Calculated properties

When the gas-phase abstraction Pt(MeCp)(CH3)3 + CF3 → Pt(cyclo[C(CH2)CHCHCHCH])(CH3)3 + CHF3 is calculated with transition-state theory with Eckart tunneling on r2SCAN-D4//ωB97X-D3(BJ) (remark: not checked against measurements), the log10 of the rate constant in cm³ molecule⁻¹ s⁻¹ (100 °C, high-pressure limit) is -15.3, the log10 of the rate constant in cm³ molecule⁻¹ s⁻¹ (200 °C, high-pressure limit) is -15.1, the log10 of the rate constant in cm³ molecule⁻¹ s⁻¹ (300 °C, high-pressure limit) is -15.0 and the log10 of the rate constant in cm³ molecule⁻¹ s⁻¹ (400 °C, high-pressure limit) is -14.9. When the antimony–vacancy pair moving on the carbon sublattice in carbon (space group Fd-3m) (path: the lowest for long-range travel, charge -1) is calculated with HSE06 (remark: depends on the cell's size; the same calculation in r2SCAN missed its lab check), the migration volume (positive if pressure raises the barrier) is 5.7 Å³, the slope of the migration barrier with tensile biaxial strain in the (001) plane (minimum over orientations) is -503 meV/%, the slope of the migration barrier with tensile biaxial strain in the (001) plane (maximum over orientations) is 120 meV/%, the slope of the migration barrier with tensile strain under uniaxial stress along [110] (minimum over orientations) is -249 meV/% and the slope of the migration barrier with tensile strain under uniaxial stress along [110] (maximum over orientations) is 356 meV/%.